First-principles data

monoclinic Sc6FeRu8Sn3 (Cm), middle pair; GGA-PBEsol (remark: doubtful: the reference from which the result counts may be unsound); E_int of the pair (< 0 for attraction): -0.014 eV
tetragonal BaSr5TiO8 (P4/mmm), middle pair; CAM-B3LYP (remark: doubtful: it includes the strain energy of another functional's geometry); E_int of the pair (< 0 for attraction): -0.006 eV
monoclinic Sc2Cu2Hf2AsS7 (P21/m), middle pair; PET-MAD-S 1.6 (machine-learned potential) (remark: doubtful: the cell, or its vacuum, may be too small for this result); E_int of the pair (< 0 for attraction): -0.043 eV
monoclinic Sr7CaSb2As2 (C2), middle pair; MS-PBEl (remark: doubtful: it includes the strain energy of another functional's geometry); E_int of the pair (< 0 for attraction): -0.013 eV